| Formula | Space group | Theory | Remark | κL along the c axis at 300 K [W/(m·K)] |
|---|---|---|---|---|
| In3BP4 | P-4m2 | r²SCAN | doubtful | 5.524 |
| AlGa3P3Sb | P3m1, No. 156 | r²SCAN | doubtful | 13.64 |